DFT results

With HSE, we obtain for AuPd11GdCa3O16 in Cm a theoretical band gap E_g of 0.3 eV.
With r²SCAN, we obtain for Co25Al4 in I-43m a maximum local magnetic moment of 1.86 μ_B, a magnetization of 1.55 T, a modulus of the electron spin polarization P(E_F) of 65 % and an energy gain of the FM state over the most stable alternative spin configuration of 17 meV per magnetic atom.
With r²SCAN+rVV10, we obtain for TiNF in P4/mmm a bulk modulus B_0 of 226 GPa.
Calculations on AlNb2Sc2C2Br in P63/mmc with r²SCAN yield a formation energy from the elements of -0.8 eV per atom.
Calculations on IrTi5O12 in I41md with r²SCAN+U yield a formation energy from the elements of -2.9 eV per atom.
With the study of a defect (r²SCAN+rVV10, along one configuration coordinate), we obtain for a Sb_Te center in Cd4HgTe5 in R3m an acceptor emission bandwidth at RT of 0.19 eV.
With r²SCAN+rVV10, we obtain for RaCN2 in I4/mcm a mean atomic volume of 17 Å3/atom.
Calculations on Mg6Th4SrK2P6N4S in I4/mmm with HSE yield a theoretical direct gap E_g^dir of 1.25 eV.
Calculations on InAlN2 in Pna21 with the study of doping limits (r²SCAN+rVV10, against HSE06's band edges) yield a p-type doping limit above the VBM of 0.21 eV, an n-type doping limit below the CBM of -1.34 eV and a higher of the two doping limits, each measured into the gap from its band edge of 0.21 eV.
Calculations on the (110) surface of Ti2IrO6 in P42/mnm with r²SCAN yield an adsorption energy of intact CH4 (r²SCAN) of -0.71 eV.
With r²SCAN, we obtain for chalcopyrite CdGeP2 in I-42d a rigidity modulus of 39 GPa and an elastic modulus (E) of 99 GPa.
Calculations on Ga3Ni2Li in P4/mmm with r²SCAN yield a mean atomic volume of 12 Å3/atom.
With r²SCAN, we obtain for Cs6SnO in C2/m a crystallographic density D_x of 3.13 g/cc, a formation energy with respect to competing phases of 51 meV atom⁻¹, a cohesive energy of 1.78 eV per atom and a total DOS at the Fermi energy of 0.26 per eV per atom.
Calculations on ZnPr2O4 in P42/ncm with HSEsol yield a formation energy from the elements of -2.9 eV per atom.
Calculations on SnHf2NaB3 in P-3m1 with r²SCAN yield a formation energy from the elements of -0.7 eV per atom.
Calculations on NO2 in P21 with r²SCAN+rVV10 yield a formation energy from the elements of -0.2 eV per atom.